DFT results

Compound, Space group, Theory, Result
Au5Ga, "Cmmm, No. 65", r2SCAN meta-GGA, electric field gradient Vzz at Ga -1.10 ×10²¹ V/m²; (Vxx − Vyy)/Vzz at the Ga site 0.99; Ga NQCC (absolute value) 4.53 MHz; highest-frequency Ga NQR line 2.61 MHz
KCd4AsP2, R-3m, r²SCAN+rVV10, electric field gradient Vzz at K -0.88 ×10²¹ V/m²; (Vxx − Vyy)/Vzz at the K site 0.00; K NQCC (absolute value) 1.28 MHz; highest-frequency K NQR line 0.638 MHz; electric field gradient Vzz at As -3.77 ×10²¹ V/m²; (Vxx − Vyy)/Vzz at the As site 0.00
Ba2AgNi3F12, "C2/m, No. 12", r²SCAN+U, electric field gradient Vzz at Ag -9.62 ×10²¹ V/m²; (Vxx − Vyy)/Vzz at the Ag site 0.59; electric field gradient Vzz at Ba 20.0 ×10²¹ V/m²; (Vxx − Vyy)/Vzz at the Ba site 1; Ba NQCC (absolute value) 114 MHz; highest-frequency Ba NQR line 65.9 MHz
RaC2O4·H2O, C2/m, r2SCAN meta-GGA, electric field gradient Vzz at Ra 5.43 ×10²¹ V/m²; (Vxx − Vyy)/Vzz at the Ra site 0.52; electric field gradient Vzz at H 3.64 ×10²¹ V/m²; (Vxx − Vyy)/Vzz at the H site 0.09; H NQCC (absolute value) 0.252 MHz; highest-frequency H NQR line 0.194 MHz
FeCu5, Amm2, r2SCAN meta-GGA, electric field gradient Vzz at Fe -5.21 ×10²¹ V/m²; (Vxx − Vyy)/Vzz at the Fe site 0.17
NaFeBr4, "Pnma, No. 62", r²SCAN+U+rVV10, electric field gradient Vzz at Na -0.38 ×10²¹ V/m²; (Vxx − Vyy)/Vzz at the Na site 0.86; Na NQCC (absolute value) 0.949 MHz; highest-frequency Na NQR line 0.529 MHz; electric field gradient Vzz at Fe -2.11 ×10²¹ V/m²; (Vxx − Vyy)/Vzz at the Fe site 0.75
ZrRhIrIn, "I-4m2, No. 119", r2SCAN meta-GGA, electric field gradient Vzz at In 0.76 ×10²¹ V/m²; (Vxx − Vyy)/Vzz at the In site 0.00; In NQCC (absolute value) 14.2 MHz; highest-frequency In NQR line 2.37 MHz
Cs2PuCl6, "P-3m1, No. 164", r²SCAN+U, electric field gradient Vzz at Cs 0.55 ×10²¹ V/m²; (Vxx − Vyy)/Vzz at the Cs site 0.81; Cs NQCC (absolute value) 0.045 MHz; highest-frequency Cs NQR line 0.009 MHz; electric field gradient Vzz at Cl 5.71 ×10²¹ V/m²; (Vxx − Vyy)/Vzz at the Cl site 0.21
Ac2CuP2O, C2/m, r2SCAN meta-GGA, electric field gradient Vzz at Cu 11.1 ×10²¹ V/m²; (Vxx − Vyy)/Vzz at the Cu site 0.33; Cu NQCC (absolute value) 58.8 MHz; highest-frequency Cu NQR line 29.9 MHz; electric field gradient Vzz at O 0.42 ×10²¹ V/m²; (Vxx − Vyy)/Vzz at the O site 0.97
K2ThS3, C2/m, r²SCAN+rVV10, electric field gradient Vzz at Th 6.28 ×10²¹ V/m²; (Vxx − Vyy)/Vzz at the Th site 0.26; Th NQCC (absolute value) 472 MHz; highest-frequency Th NQR line 140 MHz
Rb2U2ZrS6, "C2/m, No. 12", r²SCAN+rVV10, electric field gradient Vzz at Rb -5.71 ×10²¹ V/m²; (Vxx − Vyy)/Vzz at the Rb site 0.10; Rb NQCC (absolute value) 18.4 MHz; highest-frequency Rb NQR line 9.22 MHz; electric field gradient Vzz at Zr -0.64 ×10²¹ V/m²; (Vxx − Vyy)/Vzz at the Zr site 0.82
Na2ZnPH, "P21/m, No. 11", r2SCAN meta-GGA, electric field gradient Vzz at H 0.49 ×10²¹ V/m²; (Vxx − Vyy)/Vzz at the H site 0.08; H NQCC (absolute value) 0.034 MHz; highest-frequency H NQR line 0.026 MHz
ScAuZn, "Immm, No. 71", r2SCAN meta-GGA, electric field gradient Vzz at Sc 0.56 ×10²¹ V/m²; (Vxx − Vyy)/Vzz at the Sc site 0.66; Sc NQCC (absolute value) 3.00 MHz; highest-frequency Sc NQR line 0.613 MHz; electric field gradient Vzz at Zn 10.6 ×10²¹ V/m²; (Vxx − Vyy)/Vzz at the Zn site 0.12
BaCa2SbAs, "P4mm, No. 99", r²SCAN+rVV10, electric field gradient Vzz at Ba -5.17 ×10²¹ V/m²; (Vxx − Vyy)/Vzz at the Ba site 0.00; Ba NQCC (absolute value) 29.5 MHz; highest-frequency Ba NQR line 14.8 MHz; electric field gradient Vzz at Ca -4.37 ×10²¹ V/m²; (Vxx − Vyy)/Vzz at the Ca site 0.22
Rb2HgNiF6, "Fm-3m, No. 225", r²SCAN+U, electric field gradient Vzz at Rb -0.007 ×10²¹ V/m²; (Vxx − Vyy)/Vzz at the Rb site 0.00; Rb NQCC (absolute value) 0.024 MHz; highest-frequency Rb NQR line 0.012 MHz; electric field gradient Vzz at Ni 0.024 ×10²¹ V/m²; (Vxx − Vyy)/Vzz at the Ni site 0.00
ThCu2Sn2, "P4/nmm, No. 129", r2SCAN meta-GGA, electric field gradient Vzz at Th 10.3 ×10²¹ V/m²; (Vxx − Vyy)/Vzz at the Th site 0.00; Th NQCC (absolute value) 773 MHz; highest-frequency Th NQR line 232 MHz
MnPdAu2, "P4/mmm, No. 123", r2SCAN meta-GGA, electric field gradient Vzz at Mn 0.06 ×10²¹ V/m²; (Vxx − Vyy)/Vzz at the Mn site 0.00; Mn NQCC (absolute value) 0.479 MHz; highest-frequency Mn NQR line 0.144 MHz; electric field gradient Vzz at Pd 6.32 ×10²¹ V/m²; (Vxx − Vyy)/Vzz at the Pd site 0.00
Sr6AsS4, "Cmcm, No. 63", r²SCAN+rVV10, electric field gradient Vzz at As -9.63 ×10²¹ V/m²; (Vxx − Vyy)/Vzz at the As site 0.91; As NQCC (absolute value) 72.4 MHz; highest-frequency As NQR line 40.9 MHz
Ca8Ag2In, "Cm, No. 8", r2SCAN meta-GGA, electric field gradient Vzz at In -7.90 ×10²¹ V/m²; (Vxx − Vyy)/Vzz at the In site 0.49; In NQCC (absolute value) 147 MHz; highest-frequency In NQR line 24.1 MHz
Ca2Cu2Al, "C2/c, No. 15", r2SCAN meta-GGA, electric field gradient Vzz at Ca 1.93 ×10²¹ V/m²; (Vxx − Vyy)/Vzz at the Ca site 0.67; Ca NQCC (absolute value) 1.91 MHz; highest-frequency Ca NQR line 0.389 MHz; electric field gradient Vzz at Cu 5.32 ×10²¹ V/m²; (Vxx − Vyy)/Vzz at the Cu site 0.11
SrCaRhGa, R3m, r²SCAN+rVV10, electric field gradient Vzz at Sr -2.05 ×10²¹ V/m²; (Vxx − Vyy)/Vzz at the Sr site 0.00; Sr NQCC (absolute value) 15.2 MHz; highest-frequency Sr NQR line 2.53 MHz; electric field gradient Vzz at Ca 0.01 ×10²¹ V/m²; electric field gradient Vzz at Rh 3.41 ×10²¹ V/m²
Ge14Si17P, "Pm, No. 6", r2SCAN meta-GGA, electric field gradient Vzz at P 1.91 ×10²¹ V/m²; (Vxx − Vyy)/Vzz at the P site 0.66
LaPt4Ga2Al, R-3m, r2SCAN meta-GGA, electric field gradient Vzz at La -4.30 ×10²¹ V/m²; (Vxx − Vyy)/Vzz at the La site 0.00; La NQCC (absolute value) 21.4 MHz; highest-frequency La NQR line 4.59 MHz; electric field gradient Vzz at Ga 7.62 ×10²¹ V/m²; (Vxx − Vyy)/Vzz at the Ga site 0.00
Ba2ZnIn3Ga4, "P-4m2, No. 115", r2SCAN meta-GGA, electric field gradient Vzz at Ba 3.49 ×10²¹ V/m²; (Vxx − Vyy)/Vzz at the Ba site 0.50; Ba NQCC (absolute value) 19.9 MHz; highest-frequency Ba NQR line 10.4 MHz; electric field gradient Vzz at Zn -3.25 ×10²¹ V/m²; (Vxx − Vyy)/Vzz at the Zn site 0.00